Simulation summary

BiSbSe3, sheet
functional: PBE+D3(BJ)
electron affinity χ: 4.93 eV